Simulation summary

B4 Fe4 Ni1 Pd1 Pt2 [Amm2] by PET-OMat-S (machine-learned potential) (remark: doubtful: the cells may differ in a second way, such as a distortion that only some of them made, so their differences needn't come from the stated change) -> formation energy referenced to the Fmm2 phases of Fe₂PtNiB₂ and Fe₂PtPdB₂ -18.02 meV/atom